Simulation summary

- AlMe3 adsorbed on bare θ-TaN(0001), ending in Ta, molecular adsorbate, areal density 1.12 nm⁻²: r2SCAN+rVV10 (remark: this method missed its lab check; the surface is metastable, as it has a lower form; at best metastable, as a reacted form is lower in r2SCAN+rVV10) adsorption energy with respect to half a free trimethylaluminium dimer -2.03 eV